First-principles data

Pr7UN8 (Fm-3m)
functional: r2SCAN+rVV10
E_form: -1.61 eV atom⁻¹

Pd2Te (Pnma)
functional: DFT-r2SCAN
compression modulus: 81 GPa

YGe3 (Cmcm), (021) facet
functional: DFT-r2SCAN
specific surface energy: 0.86 J/m²

Cr3GaN (P-4m2), (110) facet
functional: DFT-r2SCAN
specific surface energy: 1.88 J/m²

Al2TeSe4 (I4/m)
functional: evGW0 from r2SCAN
minimum direct band gap (evGW0): 3.05 eV

Gd3BiTa12O36 (Cm)
functional: DFT-HSE06
computed bandgap: 4.51 eV

Na2Sn2Se3 (P2_1/c)
functional: r2SCAN+rVV10
compression modulus: 24 GPa

ErAlO3 (Pnma)
functional: DFT-HSE06
remark: 4f levels left out
computed bandgap: 7.77 eV

WO3 (P4/nmm)
functional: evGW0
computed bandgap: 1.86 eV
experiment: WO3 (P21/c): band gap = 2.7 eV (n-type)

Y3GaO6 (Ia-3)
functional: DFT-r2SCAN
modulus of elasticity in shear: 55 GPa
E: 146 GPa

MgAl36N36 (P3m1), no spin
functional: DFT-r2SCAN
crystallographic density Dx: 3.24 g/cm3
cohesive energy of the solid: 5.63 eV atom⁻¹

Sr2La2O5 (Cmce)
functional: DFT-PBEsol
E_form: -3.12 eV atom⁻¹

Sr2TeS (R-3m)
functional: DFT-r2SCAN
crystallographic density Dx: 4.30 g/cm3
decomposition energy (negative if stable): 43 meV/atom
cohesive energy of the solid: 4.41 eV atom⁻¹

NiGa11Se30 (P1)
functional: r2SCAN+rVV10
computed bandgap: 0.25 eV

Ag3NbTe4 (P-43m)
functional: HSE06 with spin-orbit coupling
computed bandgap: 1.52 eV

In2AsS (P4/mmm), (210) facet
functional: DFT-r2SCAN
r2SCAN E_ads(H2O, molecular): -0.44 eV

PbTb4Te3 (Pm-3m)
functional: r2SCAN+rVV10
remark: 4f moments left out
net magnetic moment μ: 0.00 μ_B/atom

Mg2Hg3Se5 (I-4m2), face: (0 0 1)
functional: DFT-r2SCAN
area fraction of {001} facets in the Wulff shape: 43.5 %

PdP4F12 (I-43m), interstitial H atom (H_i)
functional: the study of a defect (r2SCAN+rVV10, against HSE06's band edges)
formation energy of the defect with the Fermi level at mid-gap, under growth conditions that favour it: 2.14 eV

Pd2AgGa (P4/mmm), (001) surface
functional: RPBE
energy of oxygen adsorption with the revised Perdew–Burke–Ernzerhof (RPBE) functional: 2.15 eV

La2Ir2Si (C2/c), interstitial He atom (He_i)
functional: DFT-r2SCAN
binding energy of an extra helium atom to the host lattice: -1.46 eV
volume occupied by a single inserted He atom: 6.4 Å3
change in total magnetization of the cell upon insertion of one He atom: 0.00 μB

Y2Mo4O15 (P21/c), Ga on Y's site
functional: the study of a defect (r2SCAN, against HSE06's band edges, with one trapped carrier's self-interaction removed)
formation energy of the defect with the Fermi level at mid-gap, under growth conditions that favour it: 1.39 eV

Ba3Pb2MgO8 (Pm)
functional: DD-r2SCANH with spin-orbit coupling
bandgap difference (lowest direct − fundamental, DD-r2SCANH): 0.16 eV

PrBi2O4Cl (P4/mmm)
functional: DFT-r2SCAN
energy separation to the next band at the valence band maximum: 0.56 eV

Ce3GeTe2 (C2/m)
functional: r2SCAN+rVV10
elongation of the crystal's equilibrium form: 1
degree of flatness of the equilibrium particle shape: 1.004
mean surface energy of the equilibrium morphology: 0.72 J/m²
E_form (5 nm NP): -1.291 eV atom⁻¹

Hg3BeTe4 (P-43m), neutral vacancy on the Hg sublattice (V_Hg), Hg-rich
functional: r2SCAN+rVV10
energy of formation: 1.29 eV

BaGa2GeSe6 (P1)
functional: DFT-r2SCAN
atomic volume: 27.4 Å^3/atom

Sc3CuAl3Ge2 (P-62m), (21-31) facet
functional: DFT-r2SCAN
specific surface energy: 1.37 J/m²

BaPt5Si2 (Immm)
functional: DFT-r2SCAN
compression modulus: 136 GPa

BaAg2Ge2 (I4/mmm)
functional: DFT-r2SCAN
modulus of elasticity in shear: 35 GPa
E: 88 GPa

K2Pd2Sb (R-3m)
functional: DFT-r2SCAN
net magnetic moment μ: 0.00 μ_B/atom

YbAgGe (P-62m), (10-10) facet
functional: DFT-PBEsol
specific surface energy: 1.27 J/m²